| Formula | Symmetry | Method | ⟨d⟩ from the Zr site to its 8 NNs [Å] |
|---|---|---|---|
| monoclinic ReZrNb2 | P2/m | PBEsol | 2.853 |
| monoclinic Zr3WSeTe7 | Pm | r2SCAN+rVV10 | 3.097 |
| monoclinic NiZrHf2Si4 | Pm | PBE | 2.778 |